Calculated properties

Bi2SSeTe, sheet; PBE+D3(BJ) (remark: doubtful); EA 4.6 eV
SnZrHfSe$_{6}$, 2D form; GGA-PBE; EA 5.7 eV
stannic oxide (SnO$_{2}$), 2D form; HSE; EA 5.2 eV
GeBiInTe$_{4}$, 2D form, -1% in-plane biaxial strain; PBE0 (remark: doubtful); EA 4.1 eV
GeSnI$_{4}$, 2D form, -1.5% in-plane biaxial strain; GGA-PBE; EA 3.8 eV
germanium(II) sulfide (GeS), 2D form; HSE06@PBE; EA 3.1 eV
SnP2S6, sheet; GGA-PBE; EA 5.0 eV
MoWSe$_{4}$, 2D form; r²SCAN; EA 3.9 eV
HfSTe, 2D form, +1% in-plane biaxial strain; MS2; EA 4.7 eV
MoWS$_{4}$, 2D form, +1.5% in-plane biaxial strain; LDA+SOC; EA 4.5 eV
BeSiCTe, 2D form; GGA-PBE (remark: doubtful); EA 4.7 eV
SnSb2S2Te2, sheet, +0.5% biaxial strain in its plane; r²SCAN+rVV10 (remark: doubtful); EA 4.2 eV
Ga$_{5}$AlSe$_{6}$, 2D form, -0.75% in-plane biaxial strain; GGA-PBE (remark: doubtful); EA 3.7 eV
GeSc$_{2}$Te$_{4}$, 2D form; GGA-PBEsol; EA 4.6 eV
germanium monoselenide (GeSe), 2D form, uniaxially strained in-plane by -1%, normal to a shortest lattice vector; GGA-PBEsol; EA 3.4 eV
GeSSe, 2D form; HSE (remark: doubtful); EA 5.6 eV
CoCl2, sheet; r²SCAN; EA 5.4 eV
PdPtSe$_{2}$S$_{2}$, 2D form; HSE06@PBE (remark: doubtful); EA 4.2 eV
GeSb$_{2}$S$_{2}$Te$_{2}$, 2D form, +1.6% in-plane biaxial strain; LDA (remark: doubtful); EA 5.9 eV
InGaTe2, sheet; PBE0@PBE; EA 3.4 eV
Bi$_{2}$CdSe$_{4}$, 2D form, constrained to the PbBi$_{2}$Se$_{4}$ lattice; GGA-PBEsol; EA 5.2 eV
WPCl, 2D form; HSE (remark: doubtful); EA 5.3 eV
Al6Se5S, sheet; SCAN; EA 3.8 eV
ScInSTe$_{2}$, 2D form, -1% in-plane biaxial strain; GGA-PBEsol (remark: doubtful); EA 4.6 eV
Sc$_{2}$PbTe$_{4}$, 2D form; GGA-PBEsol; EA 4.6 eV
WSeTe, 2D form, +1.2% in-plane biaxial strain; GGA-PBEsol; EA 3.6 eV
BiSbTe3, sheet; HSEsol; EA 4.3 eV
GeSb2STe3, sheet, +1.6% uniaxial strain along a shortest lattice vector; r²SCAN (remark: doubtful); EA 4.2 eV
BiAsSe2Te, sheet; GGA-PBEsol (remark: doubtful); EA 4.9 eV
GeBi$_{2}$Te$_{4}$, 2D form, +1.5% in-plane biaxial strain; GGA-PBE (remark: doubtful); EA 5.2 eV
WMoS$_{2}$Te$_{2}$, 2D form; r²SCAN+rVV10 (remark: doubtful); EA 4.8 eV
As$_{4}$Se$_{4}$BrClI$_{2}$, 2D form, uniaxial ε = +2.25% along the shortest lattice translation; TPSS (remark: doubtful: the k-points may have missed a band edge, or a crossing of bands); EA 4.1 eV